Bi2 Sb1 Sc6 Te3 in C2/m, ε_biax = -3% in the (001) plane
functional: LDA
density of states within about 0.4 eV of the Fermi energy: 0.552 states/eV per atom

In1 N6 Sc4 Y1 in P3m1
functional: TPSSh
computed E_g: 1.08 eV